Computed values

BaSrV2O7 (C2) by r2SCAN (remark: doubtful: the cell and its end members may not have kept one structure) → formation energy referenced to the C2/m phases of Sr₂V₂O₇ and Ba₂V₂O₇ -0.892 meV/atom